Calculated properties

Calculations on cubic PbTiO3 (Pm-3m) (started as Pmmm) with r2SCAN meta-GGA (remark: doubtful: it includes the strain energy of another functional's geometry) yield an energy relative to the P4mm structure of 27.51 meV/atom.